[ωB97X-D3(BJ)] metathesis reaction MoOCl3 + Si2H6 → MoH(O)Cl2 + SiH3SiH2Cl in the gas phase: length of the reacting Mo–Cl bond in the first reactant = 2.24 angstrom, Mayer bond order of the reacting Mo-Cl bond in the first reactant = 1.09, Hirshfeld charge of Mo in the first reactant = 0.76 e, length of the reacting Si–H bond in the second reactant = 1.49 angstrom, Mayer bond order (MBO) of the reactive Si–H bond in the second reactant = 0.95, second reactant's Hirshfeld charge on the reaction-site silicon atom = 0.2 e
[ωB97X-D3(BJ)] activated complex in the gas-phase protolytic reaction MoCl4 + (CH3)2NNH2 → Mo(CH3N(CH3)NH)Cl3 + HCl, triplet path: distance between the Mo and Cl atoms of the bond being broken = 2.72 angstrom, Mo–Cl Mayer BO (bond being broken) = 0.41, distance between the H and N atoms of the bond being broken = 1.63 angstrom, H–N Mayer BO (bond being broken) = 0.11, bond-forming Mo···N distance = 2.04 angstrom, Mayer bond order of the incipient Mo···N bond = 1.24
[ωB97X-D3(BJ)] product complex for the gas-phase ligand-exchange reaction MoCl4 + Zn(C2H5)2 → Mo(C2H5)Cl3 + Zn(C2H5)Cl, triplet: r(Mo–Cl) of the scissile bond = 2.52 angstrom, Mayer bond order (MBO) of the Mo–Cl bond cleaved during the reaction = 0.56, r(Zn–C) of the scissile bond = 4.63 angstrom, Mayer bond order (MBO) of the Zn–C bond cleaved during the reaction = 0.00, Mo-C bond distance (bond that forms during the reaction) = 2.07 angstrom, Mo-C Mayer bond order (bond formed by the reaction) = 1.07
[ωB97X-D3(BJ)] product complex of the gas-phase reaction MoCl5 + Si(OCH3)(OSiH3)3 → Mo(OSi(OSiH3)3)Cl4 + CH3Cl, doublet; second reactant: a molecular model of a methoxy group; surface modeled: silica: r(Mo–Cl) of the scissile bond = 2.72 angstrom, Mayer bond order (MBO) of the Mo–Cl bond cleaved during the reaction = 0.40, r(C–O) of the scissile bond = 3.07 angstrom, Mayer bond order (MBO) of the C–O bond cleaved during the reaction = 0.00, Mo-O bond distance (bond that forms during the reaction) = 1.80 angstrom, Mo-O Mayer bond order (bond formed by the reaction) = 1.07